DFT results

TASK predicts that an O vacancy with added N near the interface of amorphous SiO2 on amorphous InGaZnO4 (model 2) (6.6 Å into the amorphous InGaZnO4 from interface 1) (remark: one site in one model; shallow levels aren't counted; includes a wider rearrangement of the stack) has a stable charge state at the VBM of amorphous InGaZnO4 of 4 e and a stable charge state at the CBM of amorphous InGaZnO4 of -1 e.